Task: estimate the DD-RSH-CAM with spin-orbit coupling result for brownmillerite Sr2In2O5 (Ima2).
Answer: computed E_g 3.55 eV

Task: estimate the hybrid DFT (HSE06) result for Ag3Hf2F14 (P-1).
Answer: computed E_g 2.87 eV